Computed values

Task: estimate the r2SCAN result for AgBa2LiP2 (space group P-6m2).
Answer: unit-cell edge length a 4.507 Å and unit-cell parameter c 8.839 Å

Q: What does r2SCAN give for a neutral In-on-Rh antisite in RhCu2In (space group I-4m2) (32-atom cell)?
A: The mean outward NN displacement Δr around the defect is 0.055 Å and the max. displacement of host atoms is 0.128 Å.